The reaction O-InMe2* + MeNH2 → O-InMe(NHMe)* + CH4 (co-reactant's ligand exchange; following O-H* + InMe3 → O-InMe2* + CH4; the grafted In is bonded to one O and one OH of the surface) on α-cristobalite SiO2(101) with a single-silanol surface concentration of 4.9 × 10¹⁴ cm⁻² (calculated in a cell of 1.63 square nanometers) was studied in r²SCAN+rVV10, where its saddle-point distance R(In···N) of the bond formed in the reaction equals 2.29 Å, its saddle-point distance R(H···O) of the bond formed in the reaction equals 1.82 Å, its saddle-point distance R(H···C) of the bond formed in the reaction equals 1.33 Å, its saddle-point distance R(N···H) of the bond broken in the reaction equals 1.03 Å, its saddle-point distance R(O···H) of the bond broken in the reaction equals 1.34 Å and its saddle-point distance R(In···C) of the bond broken in the reaction equals 2.38 Å.